Computed values

gaseous SbH2Br, name: bromodihydridoantimony
functional: ωB97X-D3(BJ)
harmonic frequency 1 of 6 (lowest to highest): 269 1/cm
harmonic frequency 2 of 6 (lowest to highest): 618 1/cm
harmonic frequency 3 of 6 (lowest to highest): 639 1/cm
harmonic frequency 4 of 6 (lowest to highest): 867 1/cm
harmonic frequency 5 of 6 (lowest to highest): 2014 1/cm
harmonic frequency 6 of 6 (lowest to highest): 2017 1/cm

Si, calcium interstitial, charge +1, spin 1/2, about C3v symmetry, nucleus: Si with 4 Si at 2.35 to 2.36 Å, 5.98 Å from the atom with the most spin, mean of 3 alike
functional: DD-PBE0 on HSE06 geometries
remark: probably depends on the cell's size; the isotropic part lacks core polarization
isotropic ²⁹Si hyperfine parameter A<sub>iso</sub>: -24.4 MHz
²⁹Si anisotropic hyperfine parameter b (with A∥ = a + 2b): -0.36 MHz

bare Pt(111) versus amorphous SiO2 with 4.1 OH per nm², initial uptake of tricarbonyl(trimethylenemethane)ruthenium after the inhibitor butanethiol (100 Pa; a layer with a one-molecule gap in each cell wherever it stays), precursor at 10 Pa
functional: transition-state theory on r²SCAN+rVV10 (no better than guessing on published processes)
remark: this method missed its lab check on sticking probabilities; first steps on ideal surfaces, not a film's selectivity; one patch of a glass that a learned potential made; the limits are for a further step that takes 1 s or no time; the reference surface relaxed to a lower form; the slab has a lower form; this approach missed its lab check on selectivity; uptake on Pt(111) is rough
lower bound on the orders of magnitude by which uptake is faster on Pt(111) than on SiO<sub>2</sub> at 150 °C: -6.8
lower bound on the orders of magnitude by which uptake is faster on Pt(111) than on SiO<sub>2</sub> at 250 °C: -5.5
lower bound on the orders of magnitude by which uptake is faster on Pt(111) than on SiO<sub>2</sub> at 350 °C: -4.7
upper limit of log10(R_Pt(111)/R_SiO<sub>2</sub>) for uptake at 150 °C: 1.0
upper limit of log10(R_Pt(111)/R_SiO<sub>2</sub>) for uptake at 250 °C: 2.3
upper limit of log10(R_Pt(111)/R_SiO<sub>2</sub>) for uptake at 350 °C: 3.9

gaseous GeH2(py), name: dihydrido(pyridine)germanium
functional: CCSD(T)//ωB97X-D3(BJ)
remark: not checked against measurements
VIE: 7.56 eV
adiabatic ionization potential: 6.81 eV
vertical electron affinity: 0.21 eV
adiabatic EA: 0.62 eV
VDE (anion): 0.77 eV

diamond-cubic Ge [Fd-3m], C on Ge's site next to interstitial H, net spin 1 μB at charge 0 and 0 μB at charge -1, in a metastable form at charge -1
functional: DD-r²SCAN
remark: such values missed their lab check
E(q = 0, R<sub>eq</sub> of q = -1) − E(q = 0, R<sub>eq</sub> of q = 0): 0.25 eV
S (q = 0, from the q = -1 geometry): 19
effective phonon energy at charge 0, 0/-1 configuration coordinate: 13 meV
E(q = -1, R<sub>eq</sub> of q = 0) − E(q = -1, R<sub>eq</sub> of q = -1): 0.18 eV
S (q = -1, from the q = 0 geometry): 14
effective phonon energy at charge -1, 0/-1 configuration coordinate: 13 meV

SiClN(C(CH<sub>3</sub>)(NCH<sub>3</sub>))(CH<sub>3</sub>)(ads) on Ni<sub>2</sub>Si(100) with Ni surface termination (δ phase, axis convention b < a < c)
functional: RPBE//rev-vdW-DF2
remark: the same calculation in rev-vdW-DF2 missed its lab check
formation energy relative to CH<sub>4</sub>(g), NH<sub>3</sub>(g), SiH<sub>4</sub>(g), HCl(g) and H<sub>2</sub>(g): 3.36 eV

fluorosilicate glass (SiOF) with 7% F (modelled as Si36F8O68), reaction Si-F + H2 → Si-H + HF of one molecule with one Si-F bond, at one 1.59 Å bond picked for a low transition state, with the attacked Si bonded to F at 1.59, O at 1.61, O at 1.61 and O at 1.61 Å, and the leaving F to 1 Si
functional: PBE0-D3(BJ) on r²SCAN+rVV10 geometries
remark: the glass is a bond-switching model
calculated E<sub>g</sub>(Γ) before the molecule arrives: 8.41 eV
calculated zone-center band gap of the supercell with the intact molecule next to the reaction site: 8.45 eV
calculated HOMO–LUMO gap of the transition-state cell at Γ: 8.44 eV
calculated E<sub>g</sub>(Γ) of the product cell: 8.45 eV

OH-terminated amorphous SiO<sub>2</sub> (4.1 OH nm⁻²), reaction O-H* + Ru(EtCp)2 → O-Ru(EtCp)* + EtCpH (Ru(EtCp)2 = bis(ethylcyclopentadienyl)ruthenium) at a full inhibitor layer of 1,2,4-triazole (bound by triazole + OH* → C2H2N3* + H2O; 3.4 per nm²), 1.45 nm² periodic slab, gas held at 10 Pa
functional: transition-state theory on r²SCAN+rVV10
remark: not checked against measurements; from a constrained structure, not a true saddle; one patch of a glass that a learned potential made; the final products' energy is unknown; the slab has a lower form; with estimated vibrations
log10 of the site-normalized net reaction rate in s⁻¹ at 150 °C, with competing channels neglected: -67.6
log10 of the site-normalized net reaction rate in s⁻¹ at 250 °C, with competing channels neglected: -55.3
log10 of the site-normalized net reaction rate in s⁻¹ at 350 °C, with competing channels neglected: -46.9